Computed values

r²SCAN+D3(BJ) run on ordered In₀.₂₅Ga₀.₇₅Te₀.₅Se₀.₅ [Cm], nanosheet, 1L finished: ΔE_f = -0.43 eV per atom
DFT-HSE06 run on In2Ga3AlP4Sb2 [Cm] (remark: doubtful: it includes the strain energy of another functional's geometry) finished: mixing energy relative to In₅AlP₄Sb₂ and Ga₅AlP₄Sb₂ in the Cm structure = 11.52 meV/atom
DFT-r2SCAN run on ordered Ga₀.₈Al₀.₂As₀.₆Sb₀.₄ [R3m], (11-20) surface, 4.1 Å thick finished: calculated band gap = 1.70 eV
MS1 run on AlB2-type B₂Sc [P6/mmm], Lu substituting for Sc, 1 in every 18 substituted (remark: doubtful: it includes the strain energy of another functional's geometry) finished: substitution energy E_sub = 0.53 eV